DFT results

Within DFT-HSE06, CrO3 [R3] is found to have a theoretical band gap of 2.1 eV. Measurements on CrO3 (phase not stated) find an optical gap of 2.0 eV (crystalline phase).

Within DFT-r2SCAN, Sr4CaMg2Pt [Fmmm] (spin polarisation off) is found to have a theoretical band gap of 0.0 eV.

Within DFT-r2SCAN, Li2MgSi [F-43m] is found to have a theoretical band gap of 0.3 eV.

K2TiBrCl5 [I4mm] was studied in DFT-HSE06, where its theoretical band gap equals 3.0 eV.

YZnAsTe [P3m1] was studied in HSE06 with spin-orbit coupling, where its theoretical band gap equals 0.7 eV.

Within DFT-HSE06, RbBaSb [F-43m] is found to have a theoretical band gap of 1.6 eV.

CuReO4 [I-4] was studied in DFT-PBE, where its theoretical band gap equals 1.9 eV.

Within r²SCAN+rVV10, CaTiFe3P3 [P4/nmm] (spin polarisation off) is found to have a theoretical band gap of 0.0 eV.